{"compound": "Cr4Al", "space_group": "R-3m", "system": "temperature: 300", "method": "Boltzmann equation in the hybrid HSE06", "remark": "relaxed again to a volume 8% larger than its try's", "phonon ⟨Γ/ω⟩ at 300 K (HSE06, BTE) [%]": 0.20, "relative coherence contribution to the lattice thermal conductivity at 300 K (BTE, HSE06) [%]": 0.00}